{"compound": "Al3As3GaIn2N3", "space_group": "Cm", "method": "PBEsol", "volume [Å³/atom]": 18}